DFT results

Within DFT-r2SCAN, In2C3N6 [R-3c] (remark: doubtful: it includes the strain energy of another functional's geometry) is found to have a ΔHf of -0.07 eV per atom.
CdSc2O4 [R3m] was studied in DFT-PBE (remark: doubtful: it includes the strain energy of another functional's geometry), where its ΔHf equals -2.73 eV per atom.